With DFT (LDA), we obtain for the (001) surface of CuAuSn (I4/mmm, tetragonal) (12.8 Å film) a work function of 4.71 eV.
Calculations on the (110) surface of VPtSi (F-43m, cubic) (8.1 Å film) with DFT-PBEsol yield a density of states N(E) averaged over approximately E_F ± 0.2 eV of 0.810 states/eV per atom, a spin polarization around the Fermi energy of 31.08 % and a maximum site-projected spin moment of 1.673 Bohr magnetons.
Calculations on the (100) surface of Ag3Cd (Pnnm, orthorhombic) (10.0 Å film) with optB86b-vdW (remark: doubtful: it includes the strain energy of another functional's geometry) yield a surface energy of 1.06 J/m2.
With DFT-PBEsol, we obtain for indium incorporated on the zinc sublattice (site 2 of 3) in Mg2HgZn3S6 (P3m1, trigonal) (1 in 9) a computed largest eigenvalue gap in the neighborhood of the Fermi level of 0.798 eV and a computed occupied-unoccupied gap of 0.000 eV.
With DFT (LDA), we obtain for Bi2O2Te (I4/mmm) an atomic volume of 19.4 Å3/atom.
Calculations on neutral antisite bismuth on the selenium sublattice (site 2 of 4) in a sheet of BiSb3Se4Te2 (20-atom cell) with DFT-HSE06 yield a computed largest eigenvalue gap in the neighborhood of the Fermi level of 0.651 eV, a computed occupied-unoccupied gap of 0.060 eV, a total magnetization of the cell of 1 Bohr magnetons and a maximum site-projected spin moment of 0.157 Bohr magnetons.
Calculations on neutral interstitial hydrogen in Cs3SbAsI9 (P3m1, trigonal) (28-atom cell) with DFT (LDA) (remark: doubtful) yield a total magnetization of the cell of 0.334 Bohr magnetons and a maximum site-projected spin moment of 0.064 Bohr magnetons.
With DFT-r2SCAN, we obtain for hafnium incorporated on the titanium sublattice in TiMo (Pm-3m, cubic) (1 in 16) a substitution energy of 0.22 eV.
Calculations on the (110) surface of TiNbGe4 (F222, orthorhombic) (6.6 Å film) with DFT-PBE yield a mean distance to the closest neighbouring atom of 2.560 Å, a distance between the top and bottom atomic planes of the slab of 6.263 Å and a minimum interatomic distance of 2.513 Å.
With DFT-PBE, we obtain for Ge5Sn3 (P3m1) an a-axis length of 4.309 Å and a c-axis lattice parameter of 14.12 Å.
Calculations on the (11-20) surface of Zn2SSe (P3m1) (7.8 Å film) with HSE06@PBE yield a computed min. direct gap of 3.489 eV.
Calculations on a sheet of NbWS2Se2 (Cm, monoclinic) (3 layers) with PBE+D3(BJ) yield a mean distance to the closest neighbouring atom of 2.462 Å, a distance between the outermost atomic planes of 15.38 Å and a mean spacing of neighbouring layers of 6.044 Å.
With DFT-PBEsol, we obtain for CuAl3 (P4/mmm, tetragonal) a density of states N(E) averaged over approximately E_F ± 0.4 eV of 0.344 states/eV per atom.
Calculations on indium incorporated on the silicon sublattice (next to 1 Ge and 3 Si) in Si3Ge2Sn (P3m1, trigonal) (1 in 12) with DFT-PBEsol yield a computed occupied-unoccupied gap of 0.000 eV.
With DFT-r2SCAN, we obtain for the (100) surface of NbWGe2Si2 (C2/m, monoclinic) (4.1 Å film) a density of states N(E) averaged over approximately E_F ± 0.2 eV of 0.723 states/eV per atom.
Calculations on the (010) surface of Ta2NbTe6 (C2/m, monoclinic) (5.4 Å film) with PET-MAD-S 1.6 (machine-learned potential) yield a surface energy of 0.56 J/m2.